First-principles data

With r2SCAN + spin-orbit coupling, we obtain for C₅IMnO₅ (space group Cmcm, no. 63) a valence-band spin splitting of 0.00 meV, a coefficient α of the SOC-induced valence-band spin splitting of 0.00 eV Å, a magnitude of the conduction-band spin splitting of 0.00 meV and a k-linear conduction-band spin-splitting coefficient of 0.00 eV Å.

Calculations on BiO₄Y (space group P2₁/c, no. 14) with r2SCAN + spin-orbit coupling yield a valence-band spin splitting of 0.00 meV, a coefficient α of the SOC-induced valence-band spin splitting of 0.00 eV Å, a magnitude of the conduction-band spin splitting of 0.00 meV and a k-linear conduction-band spin-splitting coefficient of 0.00 eV Å.

Calculations on GaGeS₃ (space group C2/m, no. 12) with r2SCAN + spin-orbit coupling yield a valence-band spin splitting of 0.00 meV, a coefficient α of the SOC-induced valence-band spin splitting of 0.00 eV Å, a magnitude of the conduction-band spin splitting of 0.00 meV and a k-linear conduction-band spin-splitting coefficient of 0.00 eV Å.

With r2SCAN + spin-orbit coupling, we obtain for O₁₂P₄SnZn (space group C2/c, no. 15) a valence-band spin splitting of 0.00 meV, a coefficient α of the SOC-induced valence-band spin splitting of 0.00 eV Å, a magnitude of the conduction-band spin splitting of 0.00 meV and a k-linear conduction-band spin-splitting coefficient of 0.00 eV Å.

Calculations on Ag₂Cs₂S₄Ti (space group P4₂/mcm, no. 132) with r2SCAN + spin-orbit coupling yield a valence-band spin splitting of 0.00 meV, a coefficient α of the SOC-induced valence-band spin splitting of 0.00 eV Å, a magnitude of the conduction-band spin splitting of 0.00 meV and a k-linear conduction-band spin-splitting coefficient of 0.00 eV Å.

With r2SCAN + spin-orbit coupling, we obtain for Ba₂InS₅Y (space group Cmc2₁, no. 36) a valence-band spin splitting of 0.00 meV and a magnitude of the conduction-band spin splitting of 0.00 meV.

With r2SCAN + spin-orbit coupling, we obtain for BiCsP₂S₆ (space group P2₁, no. 4) a valence-band spin splitting of 15 meV, a coefficient α of the SOC-induced valence-band spin splitting of 0.09 eV Å, a magnitude of the conduction-band spin splitting of 60 meV and a k-linear conduction-band spin-splitting coefficient of 0.27 eV Å.

Calculations on RbHSO₄ (rubidium hydrogen sulphate) (space group P2₁/c, no. 14) with r2SCAN + spin-orbit coupling yield a valence-band spin splitting of 0.00 meV, a coefficient α of the SOC-induced valence-band spin splitting of 0.00 eV Å, a magnitude of the conduction-band spin splitting of 0.00 meV and a k-linear conduction-band spin-splitting coefficient of 0.00 eV Å.

Calculations on C₈H₄N₂O₂ (space group P2₁/c, no. 14) with r2SCAN + spin-orbit coupling yield a valence-band spin splitting of 0.00 meV, a coefficient α of the SOC-induced valence-band spin splitting of 0.00 eV Å, a magnitude of the conduction-band spin splitting of 0.00 meV and a k-linear conduction-band spin-splitting coefficient of 0.00 eV Å.

Calculations on Br₃K₇O₂ (space group I4/mmm, no. 139) with r2SCAN + spin-orbit coupling yield a valence-band spin splitting of 0.00 meV, a coefficient α of the SOC-induced valence-band spin splitting of 0.00 eV Å, a magnitude of the conduction-band spin splitting of 0.00 meV and a k-linear conduction-band spin-splitting coefficient of 0.00 eV Å.

With r2SCAN + spin-orbit coupling, we obtain for O₆PdRb₂Tl₂ (space group C2/m, no. 12) a valence-band spin splitting of 0.00 meV, a coefficient α of the SOC-induced valence-band spin splitting of 0.00 eV Å, a magnitude of the conduction-band spin splitting of 0.00 meV and a k-linear conduction-band spin-splitting coefficient of 0.00 eV Å.

With r2SCAN + spin-orbit coupling, we obtain for BiGaO₃ (space group R3̄, no. 148) a valence-band spin splitting of 0.00 meV, a coefficient α of the SOC-induced valence-band spin splitting of 0.00 eV Å, a magnitude of the conduction-band spin splitting of 0.00 meV and a k-linear conduction-band spin-splitting coefficient of 0.00 eV Å.

Calculations on YAgCr2O8 (space group I-4) with r2SCAN + spin-orbit coupling yield a valence-band spin splitting of 100 meV and a magnitude of the conduction-band spin splitting of 0.00 meV.

Calculations on LaSe₄V (space group P1̄, no. 2) with r2SCAN + spin-orbit coupling yield a valence-band spin splitting of 0.00 meV, a coefficient α of the SOC-induced valence-band spin splitting of 0.00 eV Å, a magnitude of the conduction-band spin splitting of 0.00 meV and a k-linear conduction-band spin-splitting coefficient of 0.00 eV Å.

Calculations on Mg2CdTe3 (space group Cc) with r2SCAN + spin-orbit coupling yield a valence-band spin splitting of 0.00 meV and a magnitude of the conduction-band spin splitting of 0.00 meV.

With r2SCAN + spin-orbit coupling, we obtain for As₂Se₃ (diarsenic triselenide) (space group P1̄, no. 2) a valence-band spin splitting of 0.00 meV, a coefficient α of the SOC-induced valence-band spin splitting of 0.00 eV Å, a magnitude of the conduction-band spin splitting of 0.00 meV and a k-linear conduction-band spin-splitting coefficient of 0.00 eV Å.

Calculations on LiBO2 (space group P21/c) with r2SCAN + spin-orbit coupling yield a valence-band spin splitting of 0.00 meV, a coefficient α of the SOC-induced valence-band spin splitting of 0.00 eV Å, a magnitude of the conduction-band spin splitting of 0.00 meV and a k-linear conduction-band spin-splitting coefficient of 0.00 eV Å.

With r2SCAN + spin-orbit coupling, we obtain for I₄RaSr (space group R3̄m, no. 166) a valence-band spin splitting of 0.00 meV, a coefficient α of the SOC-induced valence-band spin splitting of 0.00 eV Å, a magnitude of the conduction-band spin splitting of 0.00 meV and a k-linear conduction-band spin-splitting coefficient of 0.00 eV Å.

With r2SCAN + spin-orbit coupling, we obtain for C₁₀H₁₂S₄ (space group P1̄, no. 2) a valence-band spin splitting of 0.00 meV, a coefficient α of the SOC-induced valence-band spin splitting of 0.00 eV Å, a magnitude of the conduction-band spin splitting of 0.00 meV and a k-linear conduction-band spin-splitting coefficient of 0.00 eV Å.

With r2SCAN + spin-orbit coupling, we obtain for H₆KMg₂Rb (space group P4/mmm, no. 123) a valence-band spin splitting of 0.00 meV, a coefficient α of the SOC-induced valence-band spin splitting of 0.00 eV Å, a magnitude of the conduction-band spin splitting of 0.00 meV and a k-linear conduction-band spin-splitting coefficient of 0.00 eV Å.

With r2SCAN + spin-orbit coupling, we obtain for Ba₂CeLi₂O₅ (space group C2/m, no. 12) a valence-band spin splitting of 0.00 meV, a coefficient α of the SOC-induced valence-band spin splitting of 0.00 eV Å, a magnitude of the conduction-band spin splitting of 0.00 meV and a k-linear conduction-band spin-splitting coefficient of 0.00 eV Å.

With r2SCAN + spin-orbit coupling, we obtain for C₈H₈O₄W (space group Aea2, no. 41) a valence-band spin splitting of 26 meV, a coefficient α of the SOC-induced valence-band spin splitting of 0.16 eV Å and a magnitude of the conduction-band spin splitting of 0.00 meV.

Calculations on MgIn₂S₄ (magnesium thioindate) (space group R3̄m, no. 166) with r2SCAN + spin-orbit coupling yield a valence-band spin splitting of 0.00 meV, a coefficient α of the SOC-induced valence-band spin splitting of 0.00 eV Å, a magnitude of the conduction-band spin splitting of 0.00 meV and a k-linear conduction-band spin-splitting coefficient of 0.00 eV Å.

With r2SCAN + spin-orbit coupling, we obtain for AuO₄V (space group Cc, no. 9) a valence-band spin splitting of 210 meV and a magnitude of the conduction-band spin splitting of 43 meV.